Calculations on MgZn3O4 (P3m1) (+1.5% uniaxial strain along [0001]) with PBEsol yield a volume of 11.9 Å³/atom. Calculations on Ba6Sr2CaZn3 (Cmm2) with PBEsol (remark: doubtful: it relaxed to a cell whose proportions differ from the given one's by over 8%) yield a volume of 41.3 Å³/atom. Calculations on Na2LiSe3 (Cm) with PBEsol (remark: without LO-TO splitting) yield a top optical phonon of 341 cm-1. Calculations on Ga3Al4P6Sb (R3m) with r2SCAN yield a lattice constant a of 3.932 Å, a lattice constant c of 67.57 Å, a density of 3.440 g/cm³ and a mean distance to the nearest neighbour of 2.382 Å. Calculations on Hf4SnPbAs6 (I-42m) (+1.6% biaxial strain in the (100) plane) with PBEsol (remark: without LO-TO splitting) yield a top optical phonon of 242 cm-1. With r2SCAN, we obtain for Zr6WPt (I4/mmm) an energy of formation of -0.20 eV/atom. With rVV10, we obtain for W3Te5Se (Cm) an energy of formation of -0.04 eV/atom. Calculations on Sc2InN (R-3m) with PBEsol yield an energy of formation of -1.29 eV/atom.